Calculated properties

formula & space group & case & theory & remark & highest phonon wavenumber at q = 0 (without LO–TO splitting) [cm⁻¹] \\
\hline
ZrAlGa$_2$ & P4/mmm & - & SevenNet-l3i5 (machine-learned potential) & without LO-TO splitting & 236 \\
Sn4STe3 & R-3m & +2% uniaxial strain along [11-20] & N12 & without LO-TO splitting & 176 \\
Ti$_3$TaC & Pm-3m & - & N12 & without LO-TO splitting & 632 \\
ZrSi$_2$C$_3$ & Pmm2 & - & PET-OMAD-S (machine-learned potential) & without LO-TO splitting & 790 \\
FeB-type HfSi & Pnma & - & DFT (PBEsol) & without LO-TO splitting & 411 \\
Ag$_2$CuAsTe$_4$ & I-4 & +2% equibiaxial strain in (110) & DFT (r2SCAN) & without LO-TO splitting & 189 \\
AlB$_4$N$_5$ & Imm2 & +2% equibiaxial strain in (001) & DFT (r2SCAN) & without LO-TO splitting & 1140 \\
InGa$_5$As$_3$Sb$_3$ & P3m1 & +2.4% equibiaxial strain in (0001) & N12 & without LO-TO splitting & 253 \\
RhPt$_3$ & P4/mmm & - & PET-OMAD-S (machine-learned potential) & without LO-TO splitting & 217 \\
In3Ga2AsSb4 & Imm2 & - & DFT (r2SCAN) & without LO-TO splitting & 217 \\
Sn$_4$S$_7$Se & R3m & under an applied pressure of 1.5 GPa & DFT (r2SCAN) & without LO-TO splitting & 325 \\
TiGe & P-6m2 & - & hybrid DFT (HSE06) & without LO-TO splitting & 351 \\
Ba$_2$TlInBr$_5$Cl & P1 & - & DFT (r2SCAN) & without LO-TO splitting & 181 \\
TiNb2Al9 & Fmmm & - & DFT (r2SCAN) & without LO-TO splitting & 385 \\
Y$_3$AgGa$_2$ & P4/mmm & at the lattice parameters of Sc$_3$AgGa$_2$ & PET-OMat-S (machine-learned potential) & doubtful: it relaxed to a cell whose proportions differ from the given one's by over 8%; without LO-TO splitting & 218 \\
YTiO & P4/nmm & - & DFT (r2SCAN) & without LO-TO splitting & 352 \\